Formula, Case, Functional, Remark, Result
unsupported slab model of β-Ga2O3(010) built from 10 cation layers of the C2/m crystal, "indexed on a 12.2 × 3.0 × 5.8 Å cell, with 2 × (3 O replaced by 2 N) on each face per 69 Å² cell", r2SCAN+rVV10, not checked against measurements; it may have no barrier to the lower form; only metastable, "cation interlayer distance d_1,2, counted from the higher-vacuum-level face 1.355 Å; cation interlayer distance d_2,3, counted from the higher-vacuum-level face 1.774 Å; cation interlayer distance d_3,4, counted from the higher-vacuum-level face 1.414 Å; cation interlayer distance d_4,5, counted from the higher-vacuum-level face 1.584 Å; cation interlayer distance d_5,6, counted from the higher-vacuum-level face 1.481 Å; cation interlayer distance d_6,7, counted from the higher-vacuum-level face 1.573 Å"
"slab model of the tetragonal HfO2 (110) surface (P42/nmc, free-standing, 8 cation layers)", "indexed on a 3.6 × 3.6 × 5.2 Å cell, bare", r2SCAN+rVV10, not checked against measurements; it may have no barrier to the lower form; only metastable, "cation interlayer distance d_1,2, counted from the higher-vacuum-level face 2.606 Å; cation interlayer distance d_2,3, counted from the higher-vacuum-level face 2.566 Å; cation interlayer distance d_3,4, counted from the higher-vacuum-level face 2.543 Å; cation interlayer distance d_4,5, counted from the higher-vacuum-level face 2.525 Å; cation interlayer distance d_5,6, counted from the higher-vacuum-level face 2.551 Å; cation interlayer distance d_6,7, counted from the higher-vacuum-level face 2.571 Å"
isolated slab with 5 metal-atom layers built from bulk antipolar Pbca Hf0.5Zr0.5O2 in the (211) orientation, "indexed on a 10.0 × 5.2 × 5.1 Å cell, Hf and Zr in alternate planes, in-plane lattice relaxed, with areas as cut, bare", r2SCAN+rVV10, not checked against measurements, "cation interlayer distance d_1,2, counted from the higher-vacuum-level face 2.988 Å; cation interlayer distance d_2,3, counted from the higher-vacuum-level face 2.982 Å; cation interlayer distance d_3,4, counted from the higher-vacuum-level face 2.982 Å; cation interlayer distance d_4,5, counted from the higher-vacuum-level face 2.990 Å"
free-standing (101) slab of monoclinic (P21/c) ZrO2 with 8 cation layers, with 2 H2O taken up on each face per 42 Å² cell, r2SCAN+rVV10, not checked against measurements, "cation layer 1–2 spacing (surface layer = 1, avg. of both sides) 1.594 Å; cation layer 2–3 spacing (surface layer = 1, avg. of both sides) 1.752 Å; cation layer 3–4 spacing (surface layer = 1, avg. of both sides) 1.674 Å; cation layer 4–5 spacing (surface layer = 1, avg. of both sides) 1.729 Å"